* In-Ga-Zn oxide (amorphous, 2:1:1 metal atomic ratio), O atom (neighbours Zn at 1.96 Å (which has 4 O), In at 2.12 Å (6 O), In at 2.22 Å (6 O), In at 2.32 Å (5 O); 2.15 Å from the defect) at an O vacancy (charge 0; the missing O was bonded to 3 In and 1 Zn; nearest metals In at 1.8 Å, Zn at 2.1 Å, In at 2.3 Å, In at 2.3 Å and Ga at 3.3 Å): r2SCAN with a full core hole (remark: such values missed their lab check; a learned potential made the glass) oxygen K-edge absorption threshold shift ΔE relative to the same atom in the absence of the defect -0.26 eV, O K-edge XAS centroid shift vs. the same atom in the defect-free structure 0.06 eV
* In-Ga-Zn oxide (amorphous, 2:2:1 metal atomic ratio), O atom (of a hydroxyl; neighbours Zn at 2.02 Å (which has 4 O), In at 2.12 Å (5 O); H at 0.978 Å; 0.98 Å from the defect) at interstitial H (charge +1; as a hydroxyl; nearest metals Zn at 2.4 Å, In at 2.4 Å, Zn at 2.6 Å, Ga at 2.7 Å and Zn at 2.9 Å): r2SCAN with half a core hole (remark: such values missed their lab check; a learned potential made the glass) oxygen K-edge absorption threshold shift ΔE relative to the same atom in the absence of the defect 2.07 eV, O K-edge XAS centroid shift vs. the same atom in the defect-free structure 1.35 eV
* amorphous In₂O₃ (a-In₂O₃), O atom (neighbours In at 2.01 Å (which has 5 O), In at 2.08 Å (5 O), In at 2.09 Å (5 O); 2.44 Å from the defect) at an O vacancy (charge +2; the missing O was bonded to 3 In; nearest metals In at 2.1 Å, In at 2.2 Å, In at 2.4 Å, In at 2.8 Å and In at 3.3 Å): r2SCAN with half a core hole (remark: such values missed their lab check; a learned potential made the glass) oxygen K-edge absorption threshold shift ΔE relative to the same atom in the absence of the defect 0.06 eV, O K-edge XAS centroid shift vs. the same atom in the defect-free structure -0.16 eV
* non-crystalline Ga-Zn oxide of metal composition Ga:Zn = 1:2, O atom (neighbours Ga at 1.87 Å (which has 4 O), Ga at 1.95 Å (4 O), Zn at 2.07 Å (4 O), Zn at 2.16 Å (4 O); 2.89 Å from the defect) at an O vacancy (charge +2; the missing O was bonded to 3 Zn; nearest metals Zn at 2.1 Å, Zn at 2.7 Å, Zn at 2.7 Å, Ga at 3.2 Å and Zn at 3.3 Å): r2SCAN with half a core hole (remark: such values missed their lab check; a learned potential made the glass; includes a lasting rearrangement of the glass) oxygen K-edge absorption threshold shift ΔE relative to the same atom in the absence of the defect -0.29 eV, O K-edge XAS centroid shift vs. the same atom in the defect-free structure -0.24 eV
* In-Ga-Zn oxide (amorphous, 2:3:1 metal atomic ratio), O atom (neighbours Ga at 1.92 Å (which has 4 O), Ga at 1.99 Å (5 O), In at 2.29 Å (5 O), In at 2.49 Å (5 O); 2.53 Å from the defect) at an O vacancy (charge +2; the missing O was bonded to 2 In and 2 Ga; nearest metals Ga at 2.1 Å, In at 2.3 Å, Ga at 2.4 Å, In at 2.7 Å and Ga at 3.3 Å): LAK with a full core hole on r2SCAN geometries (remark: such values missed their lab check; a learned potential made the glass) oxygen K-edge absorption threshold shift ΔE relative to the same atom in the absence of the defect 0.19 eV, O K-edge XAS centroid shift vs. the same atom in the defect-free structure -0.24 eV
* In-Ga-Zn oxide (amorphous, 10:1:1 metal atomic ratio), O atom (of a hydroxyl; neighbours In at 2.14 Å (which has 6 O), In at 2.25 Å (6 O), In at 2.30 Å (6 O); H at 0.989 Å; 0.99 Å from the defect) at interstitial H (charge +1; as a hydroxyl; nearest metals In at 2.4 Å, In at 2.6 Å, In at 2.7 Å, In at 2.8 Å and In at 3.1 Å): r2SCAN with half a core hole (remark: such values missed their lab check; a learned potential made the glass) oxygen K-edge absorption threshold shift ΔE relative to the same atom in the absence of the defect 2.39 eV, O K-edge XAS centroid shift vs. the same atom in the defect-free structure 1.77 eV
* underdense amorphous InGaZnO₄ of density 4.75 g/cm³, O atom (neighbours Ga at 1.88 Å (which has 4 O), In at 2.04 Å (4 O), In at 2.19 Å (4 O); 3.09 Å from the defect) at an O vacancy (charge +2; the missing O was bonded to 1 In, 1 Ga and 1 Zn; nearest metals In at 2.4 Å, Zn at 2.5 Å, Ga at 3.0 Å, Ga at 3.4 Å and Zn at 3.8 Å): LAK with a full core hole on r2SCAN geometries (remark: such values missed their lab check; a learned potential made the glass; includes a lasting rearrangement of the glass) oxygen K-edge absorption threshold shift ΔE relative to the same atom in the absence of the defect -1.06 eV, O K-edge XAS centroid shift vs. the same atom in the defect-free structure 0.01 eV
* In-Ga-Zn oxide (amorphous, 2:1:3 metal atomic ratio), O atom (neighbours Ga at 1.91 Å (which has 4 O), Zn at 1.96 Å (4 O), Zn at 2.04 Å (4 O), Zn at 2.07 Å (4 O); 2.21 Å from the defect) at an O vacancy (charge +2; the missing O was bonded to 2 Ga and 2 Zn; nearest metals Ga at 2.1 Å, Zn at 2.2 Å, Zn at 2.4 Å, Ga at 2.4 Å and Zn at 3.2 Å): r2SCAN with a full core hole (remark: such values missed their lab check; a learned potential made the glass) oxygen K-edge absorption threshold shift ΔE relative to the same atom in the absence of the defect 0.17 eV, O K-edge XAS centroid shift vs. the same atom in the defect-free structure 0.21 eV